{"formula": "monoclinic ordered Cu2NiSi0.5Ge0.5O5", "sg": "Cm, #8", "case": "+0.75% [001] uniaxial strain", "xc": "PET-OMat-S (machine-learned potential)", "energy relative to the unstrained cell [meV/atom]": 0.390, "uniaxial stress, positive in tension [GPa]": 1.384}
{"formula": "cubic KBaP", "sg": "F-43m, #216", "case": "ε_biax = -2.4% in the (110) plane", "xc": "QSGW", "calculated band gap [eV]": 2.31}
{"formula": "cubic VNi7", "sg": "Fm-3m, #225", "case": "ε_biax = +2% in the (001) plane", "xc": "PBEsol", "density of states within about 0.2 eV of the Fermi level [states/eV per atom]": 1.264, "spin polarisation near the Fermi level [%]": -40.87, "largest spin moment on one atom [μB]": 0.629, "energy relative to the unstrained cell [meV/atom]": 5.797, "mean in-plane stress, positive in tension [GPa]": 4.501}
{"formula": "trigonal IrTeF", "sg": "P3m1, #156", "xc": "r²SCAN+D3(BJ)", "calculated band gap [eV]": 0.74}
{"formula": "tetragonal ordered TaNiAl0.5In0.5", "sg": "P-4m2, #115", "xc": "HSE06", "energy of formation [eV/atom]": -0.22}
{"formula": "orthorhombic ordered Ta0.5Nb0.5W0.5Mo0.5", "sg": "Imm2, #44", "xc": "r²SCAN", "density [g/cm³]": 13.71, "mean distance to the nearest neighbour [Å]": 2.789, "lattice constant a [Å]": 6.450, "lattice constant b [Å]": 6.452, "lattice constant c [Å]": 12.89, "expt.": "Ta0.5Nb0.5W0.5Mo0.5 (bcc, Im-3m): density 13.7 g/cm³"}
{"formula": "trigonal ordered In0.5Al0.5As", "sg": "P3m1, #156", "xc": "WC", "calculated band gap [eV]": 0.46}
{"formula": "triclinic C32H34N2O2Te2", "sg": "P-1, #2", "xc": "r²SCAN+D3(BJ)", "remark": "doubtful", "lattice constant a [Å]": 5.071, "lattice constant c [Å]": 15.87}
{"formula": "SrCa4Mg", "sg": "P4/mmm", "xc": "WC", "bulk modulus [GPa]": 22}
{"formula": "tetragonal ordered Zr0.5Ti0.5SnSe", "sg": "P4mm, #99", "case": "P = 2 GPa", "xc": "r²SCAN", "volume [Å³/atom]": 20.8}
{"formula": "monoclinic CaTiF5", "sg": "C2/c, #15", "xc": "r²SCAN+D3(BJ)", "energy of formation [eV/atom]": -3.91}
{"formula": "hexagonal MgHf2B6", "sg": "P6/mmm, #191", "xc": "RPA@r²SCAN", "energy of formation [eV/atom]": -0.71}
{"formula": "tetragonal Ti8Ru", "sg": "I4/mmm, #139", "case": "P = 12 GPa", "xc": "r²SCAN", "density of states within about 0.2 eV of the Fermi level [states/eV per atom]": 1.519}
{"formula": "hexagonal Lu3Zn4Si2", "sg": "P-62m, #189", "xc": "r²SCAN+SOC", "density of states within about 0.2 eV of the Fermi level [states/eV per atom]": 0.333}
{"formula": "monoclinic BaCF", "sg": "C2/m, #12", "xc": "r²SCAN", "volume [Å³/atom]": 21.4}
{"formula": "CaLaFe4Si4", "sg": "P4/mmm", "case": "on the lattice of CaLaFe4Ge4", "xc": "PBEsol+DMFT", "largest lasting moment of a d shell in the paramagnet [μB]": 0.442, "largest instantaneous moment of a d shell [μB]": 1.746, "mass enhancement of the quasiparticles": 1.514}